First-principles data

compound & symmetry & system & functional & result \\
\hline
tetragonal W$_2$CuAl$_5$ intermetallic & P4/mmm, no. 123 & - & LDA & DOS within ~0.2 eV of E$_F$ 0.117 states/eV per atom \\
tetragonal C$_2$NZr$_3$ & I4/mmm, no. 139 & - & HSE06 & DOS within ~0.2 eV of E$_F$ 0.164 states/eV per atom \\
hexagonal NSY$_2$ & P6$_3$/mmc, no. 194 & at the lattice parameters of Sc$_2$NS & LDA & DOS within ~0.2 eV of E$_F$ 0.285 states/eV per atom \\
rhombohedral hafnium gallium carbide Hf$_2$GaC & R$\bar{3}$m, no. 166 & - & WC & DOS within ~0.2 eV of E$_F$ 0.285 states/eV per atom; mean Fermi speed 6.263 10⁵ m/s \\
monoclinic GeSSe & P2$_1$/m, no. 11 & - & LDA & DOS within ~0.2 eV of E$_F$ 0.125 states/eV per atom \\
cubic YRhPtZn intermetallic & F$\bar{4}$3m, no. 216 & - & PBEsol & DOS within ~0.2 eV of E$_F$ 0.508 states/eV per atom; mean Fermi speed 4.344 10⁵ m/s \\
cubic YZrAl$_4$ intermetallic & F$\bar{4}$3m, no. 216 & - & PBEsol+SOC & DOS within ~0.2 eV of E$_F$ 0.370 states/eV per atom \\
cubic nickel copper telluride NiCuTe & F$\bar{4}$3m, no. 216 & - & vdW-DF3-opt1 & DOS within ~0.2 eV of E$_F$ 0.522 states/eV per atom; mean Fermi speed 5.888 10⁵ m/s \\